Computed values

6-atom Ta cluster on bare β-Si3N4(0001), most stable three-dimensional or standing geometry by r²SCAN+rVV10 (remark: an atom lies within the surface; the surface is metastable, as it has a lower form) -> minimum Ta–Ta distance within the cluster 2.41 Å, nearest-neighbour distance to surface N 2.00 Å, cluster net charge from Bader analysis 4.30 e, μ_spin(cluster), Hirshfeld 0.1 μB, cluster adhesion energy referenced to the unrelaxed gas-phase cluster in its supported shape (positive means bound) 20.60 eV